First-principles data

hydroxylated m-HfO2(-111) with terminal and bridging OH coverages of 2.3 and 2.3 nm⁻², O atom (bonded to C and Si; one of 2 alike) of intact adsorbed Si(OEt)4, surface coverage 0.76 nm⁻² | PBEsol ΔSCF on r²SCAN+rVV10 geometries (remark: not checked against measurements) | ΔBE(O 1s) vs. O bonded to C and Si in TEOS(g) -1.19 eV
amorphous HfO2 film on amorphous SiO2, O atom (bonded to 1 Si at 1.64 Å and 2 Hf at 2.19 to 2.22 Å; 4.5 Å from the defect's centre; 0.9 Å into the amorphous HfO2 from the interface) at an O vacancy (charge 0; 3.1 Å into the amorphous SiO2 from the interface) in a stack | r²SCAN ΔSCF on HSE06 geometries (remark: atoms' shifts narrowly missed their lab check; one small model of the interface) | O 1s BE shift (reference: mean peak position inside the amorphous HfO2, defect absent) 0.89 eV
a-SiO2 (4.1 Si-CH3/nm²), O atom (in a molecule with no bond to the surface; bonded to C and Si; one of 4 alike) of intact adsorbed Si(OEt)4, surface coverage 0.69 nm⁻² | HSE06 ΔSCF on r²SCAN+rVV10 geometries (remark: not checked against measurements; one small patch, and a learned potential made the glass) | ΔBE(O 1s) vs. O bonded to C and Si in TEOS(g) -0.81 eV
(2×2)-O_fcc/Ir(111) at θ_O = 0.25, O atom (in C6H15O3Si; bonded to C and Si; one of 2 alike) of reacted Si(OEt)4 (split into C6H15O3Si (on Ir and O) and C2H5O (on Ir)), surface coverage 0.98 nm⁻² | r²SCAN ΔSCF on r²SCAN+rVV10 geometries (remark: not checked against measurements; other products may be lower) | core-level O 1s binding-energy shift (relative to O bonded to C and Si in gaseous Si(OEt)4, after adding the adsorbate-free surface's work function) -0.47 eV | initial-state part of the O 1s shift (relative to O bonded to C and Si in gaseous Si(OEt)4, after adding the adsorbate-free surface's work function) 1.16 eV | final-state (screening) part of the O 1s shift (relative to O bonded to C and Si in gaseous Si(OEt)4, after adding the adsorbate-free surface's work function) -1.63 eV
InGaZnO4 quenched into the amorphous state at 3 K ps⁻¹, O atom (of a hydroxyl; neighbours Zn at 2.01 Å (which has 4 O), Zn at 2.03 Å (4 O), In at 2.19 Å (6 O); H at 1.004 Å; 1.0 Å from the defect) at interstitial H (charge +1; as a hydroxyl; nearest metals Zn at 2.4 Å, Zn at 2.4 Å, In at 2.6 Å, Zn at 2.7 Å and In at 2.9 Å) | LAK ΔSCF on r²SCAN geometries (remark: a learned potential made the glass; without the cell's charged background, about 0.2 eV higher per unit of positive charge) | oxygen 1s core-level binding energy minus its mean value in the film without defects 1.30 eV
non-crystalline In-Ga oxide of metal composition In:Ga = 1:1, O atom (neighbours Ga at 1.88 Å (which has 4 O), Ga at 1.93 Å (5 O), Ga at 1.98 Å (5 O)), non-defective cell, melt-quench realization 2 | LAK ΔSCF on r²SCAN geometries (remark: not checked against measurements; a learned potential made the glass) | oxygen 1s core-level binding energy minus its mean value in the film without defects 0.65 eV
clean MgO(100) slab, O atom (bonded to Mo, and to Mg of the surface; O-Mo 1.72 Å, O-surface Mg 2.13 Å) of intact adsorbed MoO2Cl2, surface coverage 0.71 nm⁻² | PBEsol ΔSCF on r²SCAN+rVV10 geometries (remark: not checked against measurements; a bond of the surface opens; less sure, as electrons probably drifted into a level that the hole pulls down) | O 1s binding energy minus that of O bonded to Mo in gaseous MoO2Cl2 -3.10 eV
amorphous In-Zn oxide (In:Zn = 1:3), O atom (neighbours In at 2.11 Å (which has 5 O), In at 2.16 Å (6 O), In at 2.23 Å (6 O), Zn at 2.26 Å (4 O), Zn at 2.34 Å (5 O); 2.33 Å from the defect) at interstitial H (charge -1; as H on metal; nearest metals Zn at 1.7 Å, Zn at 1.7 Å, In at 2.6 Å, Zn at 2.8 Å and Zn at 3.0 Å) | r²SCAN ΔSCF (remark: not checked against measurements; a learned potential made the glass; usually not the lowest form at this charge; includes a lasting rearrangement of the glass; without the cell's charged background, about 0.2 eV higher per unit of positive charge) | oxygen 1s core-level binding energy minus its mean value in the film without defects -0.48 eV
amorphous indium gallium zinc oxide with an atomic ratio of In:Ga:Zn = 1:1:2, random atom, defectless | r²SCAN ΔSCF (remark: not checked against measurements; a learned potential made the glass) | average O 1s chemical shift for oxygen bonded to 2 In, 1 Ga and 1 Zn (4 sites, relative to the mean oxygen binding energy in the defect-free film) 0.08 eV | ΔEB(O 1s) averaged over the 3 sites with a first coordination shell of 2 In and 2 Zn, measured from the mean O value in the film without defects -0.15 eV | average O 1s chemical shift for oxygen bonded to 1 In, 1 Ga and 1 Zn (7 sites, relative to the mean oxygen binding energy in the defect-free film) -0.22 eV | average O 1s chemical shift for oxygen bonded to 1 In, 1 Ga and 2 Zn (4 sites, relative to the mean oxygen binding energy in the defect-free film) -0.14 eV | ΔEB(O 1s) averaged over the 8 sites with a first coordination shell of 1 In and 3 Zn, measured from the mean O value in the film without defects -0.16 eV | O 1s core-level shift (CLS) averaged over the 3 sites with 4 Zn as bonded neighbours and referenced to the mean O binding energy in the defect-free film -0.02 eV
amorphous Al2O3 film on amorphous SiO2, O atom (bonded to 2 Si at 1.67 to 1.81 Å and 1 Al at 1.89 Å; 4.6 Å from the defect's centre; 0.5 Å into the amorphous Al2O3 from the interface) at an O vacancy (charge +2; 1.7 Å into the amorphous SiO2 from the interface) in a stack | HSE06 ΔSCF (remark: atoms' shifts narrowly missed their lab check; one small model of the interface; atoms move off their sites; not converged with the cell's size) | O 1s BE shift (reference: mean peak position inside the amorphous Al2O3, defect absent) 3.28 eV
non-crystalline Ga-Zn oxide of metal composition Ga:Zn = 5:1, O atom (neighbours Ga at 1.86 Å (which has 4 O), Ga at 1.87 Å (4 O), Zn at 1.97 Å (4 O); 2.23 Å from the defect) at an O vacancy (charge +2; the missing O was bonded to 2 Ga and 1 Zn; nearest metals Ga at 2.0 Å, Zn at 2.4 Å, Ga at 2.9 Å, Ga at 3.0 Å and Ga at 3.1 Å) | r²SCAN ΔSCF (remark: not checked against measurements; a learned potential made the glass; includes a lasting rearrangement of the glass; without the cell's charged background, about 0.2 eV higher per unit of positive charge) | oxygen 1s core-level binding energy minus its mean value in the film without defects 0.48 eV
SiO2 on the (001) surface of Si0.75Ge0.25 constrained in plane to the silicon lattice, O atom (bonded to 2 Si at 1.57 to 1.74 Å with an angle of 152°; 3.2 Å from the defect's centre; 2.2 Å into the amorphous SiO2 from the interface) at interstitial H (charge -1; 4.3 Å into the amorphous SiO2 from the interface) in a stack | HSE06 ΔSCF (remark: atoms' shifts narrowly missed their lab check; one small model of the interface; the alloy is an ordered stand-in) | O 1s CLS vs. the same atom with the defect absent -2.22 eV
amorphous indium gallium zinc oxide with an atomic ratio of In:Ga:Zn = 4:1:1, O atom (of a hydroxyl; neighbours In at 2.11 Å (which has 5 O), In at 2.15 Å (5 O); H at 0.990 Å; 0.99 Å from the defect) at interstitial H (charge +1; as a hydroxyl; nearest metals In at 2.6 Å, In at 2.6 Å, In at 2.7 Å, In at 3.2 Å and In at 3.5 Å) | r²SCAN ΔSCF (remark: a learned potential made the glass; the structure isn't a minimum in HSE06; without the cell's charged background, about 0.2 eV higher per unit of positive charge) | oxygen 1s core-level binding energy minus its mean value in the film without defects 1.07 eV
amorphous In-Ga-Zn oxide (In:Ga:Zn = 1:1:4), O atom (neighbours Ga at 1.87 Å (which has 4 O), Zn at 2.04 Å (4 O), In at 2.18 Å (5 O), Zn at 2.23 Å (5 O)), defect-free, quenched sample 3 | r²SCAN ΔSCF (remark: not checked against measurements; a learned potential made the glass) | oxygen 1s core-level binding energy minus its mean value in the film without defects 0.09 eV
amorphous Hf0.5Zr0.5O2 film on amorphous SiO2, O atom (bonded to 2 Si at 1.57 Å with an angle of 172°; 6.0 Å into the amorphous SiO2 from the interface) in a stack | HSE06 ΔSCF (remark: atoms' shifts narrowly missed their lab check; one small model of the interface; includes this model's interface dipole) | EB − ⟨EB⟩ for O 1s (average taken inside the amorphous Hf0.5Zr0.5O2) 1.73 eV
H-covered Si(100)-p(2×1) with all dimers doubly occupied (one H per dimer Si), O atom (in C5H3F6O2; bonded to H and C; donating an H bond to O) of reacted hexafluoroacetylacetone (enol) (turned into C5H3F6O2 (with H from the slab, on Si)), surface coverage 0.85 nm⁻² | r²SCAN ΔSCF on r²SCAN+rVV10 geometries (remark: not checked against measurements; other products may be lower) | core-level O 1s binding-energy shift (relative to O bonded to H and C in gaseous Hhfac) -2.31 eV | initial-state part of the O 1s shift (relative to O bonded to H and C in gaseous Hhfac) -1.26 eV | final-state (screening) part of the O 1s shift (relative to O bonded to H and C in gaseous Hhfac) -1.05 eV
bare RuAl(110), O atom (in CO; bonded to C; one of 2 alike) of reacted dicobalt hexacarbonyl tert-butylacetylene (split into C10H9Co2O4 (on Al and Ru), 2 × CO (on Ru) and H (on Ru)), coverage 1.00 per nm² | RPBE ΔSCF on r²SCAN+rVV10 geometries (remark: not checked against measurements; other products may be lower) | core-level O 1s binding-energy shift (relative to O bonded to C in gaseous CCTBA, after adding the adsorbate-free surface's work function) -3.11 eV
amorphous indium gallium zinc oxide with an atomic ratio of In:Ga:Zn = 2:2:1, O atom (neighbours Ga at 1.82 Å (which has 4 O), Ga at 1.88 Å (6 O), Ga at 2.07 Å (5 O); 2.54 Å from the defect) at interstitial H (charge -1; as H on metal; nearest metals Ga at 1.8 Å, In at 2.0 Å, In at 2.7 Å, In at 3.0 Å and Ga at 3.0 Å) | LAK ΔSCF on r²SCAN geometries (remark: not checked against measurements; a learned potential made the glass; usually not the lowest form at this charge; without the cell's charged background, about 0.2 eV higher per unit of positive charge) | oxygen 1s core-level binding energy minus its mean value in the film without defects -0.06 eV
amorphous HfO2 film on amorphous InGa3Zn2O8, O atom (bonded to 2 Ga at 1.79 to 2.01 Å and 1 In at 2.14 Å; 3.7 Å from the defect's centre; 2.4 Å into the amorphous InGa3Zn2O8 from the interface) at an O vacancy (charge 0; 4.1 Å into the amorphous InGa3Zn2O8 from the interface) in a stack | PBEsol ΔSCF on HSE06 geometries (remark: atoms' shifts narrowly missed their lab check; one small model of the interface; includes a wider rearrangement of the stack) | O 1s BE shift (reference: mean peak position inside the amorphous InGa3Zn2O8, defect absent) -0.82 eV | oxygen 1s chemical shift excluding final-state screening, referred to the average photoemission line inside the amorphous InGa3Zn2O8 film without the defect -0.65 eV | final-state relaxation component of the oxygen 1s photoemission shift from the average line inside the amorphous InGa3Zn2O8 before the defect is introduced -0.17 eV
amorphous Al2O3 film on a β-Ga2O3(-201) substrate, O atom (bonded to 4 Ga at 1.88 to 2.08 Å; 6.0 Å into the β-Ga2O3 from the interface) in a stack | r²SCAN ΔSCF on HSE06 geometries (remark: atoms' shifts narrowly missed their lab check; one small model of the interface; the glass has partly ordered) | O 1s core-level shift (CLS) referenced to the mean binding energy within the β-phase Ga2O3 0.25 eV
clean C54 TiSi2(001) surface, O atom (bonded to Si and Ti of the surface; one of 2 alike) of reacted O3 (split into 3 × O (on Si and Ti)), surface coverage 0.64 nm⁻² | RPBE ΔSCF on r²SCAN+rVV10 geometries (remark: not checked against measurements; the thin slab distorts; the surface is metastable, as it has a lower form; other products may be lower) | O 1s binding energy shift relative to O bonded to O in gas-phase O3, after adding the work function of the adsorbate-free surface -7.74 eV
Mo(110), with half a layer of O in threefold hollows (2×1), O atom (bonded to C, and to 2 Mo of the surface) of intact adsorbed CF3COOH, coverage 0.89 per nm² | RPBE ΔSCF on r²SCAN+rVV10 geometries (remark: not checked against measurements; at best metastable, as a reacted form is lower) | O 1s binding energy shift relative to O bonded to C in gas-phase CF3COOH (work function of the adsorbate-free surface added) -1.60 eV
SiO2-on-silicon system with (111) substrate orientation, O atom (bonded to 1 H at 0.98 Å and 2 Si at 1.74 Å; bonded to the added H; 5.2 Å into the amorphous SiO2 from the interface) at interstitial H (charge +1; 5.1 Å into the amorphous SiO2 from the interface) in a stack | HSE06 ΔSCF (remark: atoms' shifts narrowly missed their lab check; one small model of the interface) | O 1s BE shift (reference: mean peak position inside the amorphous SiO2, defect absent) 4.10 eV
amorphous In-Zn oxide (In:Zn = 1:2), O atom (of a hydroxyl; neighbours Zn at 2.02 Å (which has 4 O), In at 2.16 Å (5 O), In at 2.34 Å (6 O); H at 1.010 Å; 1.01 Å from the defect) at interstitial H (charge +1; as a hydroxyl; nearest metals Zn at 2.4 Å, Zn at 2.6 Å, Zn at 2.6 Å, In at 2.7 Å and In at 2.8 Å) | r²SCAN ΔSCF (remark: a learned potential made the glass; without the cell's charged background, about 0.2 eV higher per unit of positive charge) | oxygen 1s core-level binding energy minus its mean value in the film without defects 1.50 eV
dielectric stack of HfO2 on nitrided SiO2 on the (001) surface of silicon, O atom (bonded to 2 Si at 1.65 to 1.71 Å with an angle of 142°; 2.9 Å from the defect's centre; 1.2 Å into the amorphous SiO2 from the Si/SiO2 interface at the channel's upper face) at a Si dangling bond (backed by three Si) (charge 0; spin moment 1 μB; 1.1 Å into the Si from the Si/SiO2 interface at the channel's upper face) in a stack | r²SCAN ΔSCF on HSE06 geometries (remark: atoms' shifts narrowly missed their lab check; one small model of the interface; the mean of any spin-split line) | O 1s CLS vs. the same atom with the defect absent -0.06 eV
m-phase HfO2(010) film between TiN(001) contacts with 3.7 added oxygen atoms per square nanometer, added O atom (bonded to 6 Ti at 2.17 to 2.22 Å; 4.2 Å into the electrode from the electrode's outer plane) at O on N's site (4.2 Å into the electrode from the electrode's outer plane) in a stack | PBEsol ΔSCF on r²SCAN geometries (remark: atoms' shifts narrowly missed their lab check; one small model of the interface; the shift's zero is unsure by a few tenths of an eV; includes this model's interface dipole) | O 1s core-level binding-energy shift ΔEB from the mean peak position 3 to 5.5 Å from the metal in monoclinic HfO2(010) with the defect absent 0.50 eV | initial-state O 1s binding-energy shift with respect to the mean peak position 3–5.5 Å from the metal in monoclinic HfO2(010) without the defect 1.50 eV | core-hole screening contribution to the O 1s BE shift, referenced to the average over sites 3–5.5 Å from the metal in defect-free m-HfO2(010) -1.00 eV
amorphous Al2O3 film on amorphous InGa3Zn2O8, mean line of the regular O atoms inside the amorphous Al2O3 in a stack | PBEsol ΔSCF on HSE06 geometries (remark: one small model of the interface; includes this model's interface dipole) | EB − ⟨EB⟩ for O 1s (average taken inside the amorphous InGa3Zn2O8) 0.19 eV
alpha-Al2O3 (R-3c), Au on Al's site, charge -2, atom: O with 3 Al at 1.78 to 1.87 Å, 2.7 Å from the defect | PBEsol ΔSCF on r²SCAN geometries (remark: such values missed their lab check) | O 1s core-level binding energy shift from the defect-free crystal -1.72 eV
Ru(0001)-(1×1)-H with H in all fcc hollows, O atom (in C4H9O; bonded to C, and to 3 Ru of the surface) of reacted butanal (turned into C4H9O (with H from the slab, on Ru)), surface coverage 0.99 nm⁻² | r²SCAN ΔSCF on r²SCAN+rVV10 geometries (remark: not checked against measurements; other products may be lower) | core-level O 1s binding-energy shift (relative to O bonded to C in gaseous butanal, after adding the adsorbate-free surface's work function) -1.98 eV | initial-state part of the O 1s shift (relative to O bonded to C in gaseous butanal, after adding the adsorbate-free surface's work function) 2.14 eV | final-state (screening) part of the O 1s shift (relative to O bonded to C in gaseous butanal, after adding the adsorbate-free surface's work function) -4.12 eV
α-tin monoxide, vacancy-vacancy pair (V(O)–V(Sn)), charge 0, atom: O with 3 Sn at 2.09 to 2.13 Å, 2.5 Å from the defect | HSE06 ΔSCF on r²SCAN geometries (remark: such values missed their lab check) | O 1s core-level binding energy shift from the defect-free crystal -0.37 eV
amorphous indium gallium zinc oxide with an atomic ratio of In:Ga:Zn = 3:1:2, O atom (of a hydroxyl; neighbours In at 2.14 Å (which has 6 O), In at 2.31 Å (6 O), In at 2.46 Å (6 O); H at 0.977 Å; 0.98 Å from the defect) at interstitial H (charge +1; as a hydroxyl; nearest metals In at 2.6 Å, In at 2.7 Å, In at 2.8 Å, Ga at 2.8 Å and In at 2.9 Å) | HSE06 ΔSCF on r²SCAN geometries (remark: a learned potential made the glass; without the cell's charged background, about 0.2 eV higher per unit of positive charge) | oxygen 1s core-level binding energy minus its mean value in the film without defects 1.39 eV
orthorhombic Hf0.5Zr0.5O2 thin film between (111)-oriented TiN electrodes, with 5.6 additional oxygen atoms per square nanometer, O atom (bonded to 2 Zr at 2.05 to 2.10 Å and 1 Hf at 2.10 Å; 2.9 Å from the defect's centre; 3.6 Å into the orthorhombic Hf0.5Zr0.5O2 from the electrode's outer plane that the polarization points away from) at an O vacancy (1.3 Å outside the electrode's outer plane that the polarization points away from) in a stack | LAK ΔSCF on r²SCAN geometries (remark: atoms' shifts narrowly missed their lab check; one small model of the interface; the oxide has a head-to-head domain wall) | O 1s CLS vs. the same atom with the defect absent -0.14 eV